Computed values

r²SCAN gives Ca2In2Te3 (R-3m) a calculated E_gap of 0.60 eV.
HSE gives TlCrSe2 (R3m) a calculated E_gap of 0.19 eV.
r²SCAN predicts that ordered Zr0.5Ti0.5Rh (Fm-3m) has a calculated E_gap of 0.00 eV.
r²SCAN gives Pt2CuZn (P4/mmm) a calculated E_gap of 0.00 eV.